CdAs2 [P41212, tetragonal], (001) face, 5.1 Å thick by r2SCAN+D3(BJ) -> specific surface energy 0.48 J/m2
europium orthochromite (CrEuO3), (100) face, 8.1 Å thick by HSE06 (remark: not the ground state; doubtful: it includes the strain energy of another functional's geometry) -> specific surface energy 1.48 J/m2
ZnMgTe2 [Pna21, orthorhombic], (010) face, 17.7 Å thick by PBEsol+U (remark: doubtful: it includes the strain energy of another functional's geometry) -> specific surface energy 0.31 J/m2
Mg4Pd2Ag3 [P-3m1], (10-10) surface, 11.7 Å film by PBEsol -> specific surface energy 1.27 J/m2
AlCuAg [I4mm, tetragonal], (100) face, 7.8 Å thick by r2SCAN -> specific surface energy 1.43 J/m2
Pt3Mg5 [I4/mcm, tetragonal], (101) face, 11.7 Å thick by LDA (remark: doubtful: it includes the strain energy of another functional's geometry) -> specific surface energy 1.36 J/m2
GeTe2 [I-42d, tetragonal], (110) face, 12.4 Å thick by LDA (remark: doubtful: it includes the strain energy of another functional's geometry) -> specific surface energy 0.45 J/m2
Al5PAsSb3 [R3m, rhombohedral], (11-20) face, 8.4 Å thick by PBEsol -> specific surface energy 0.61 J/m2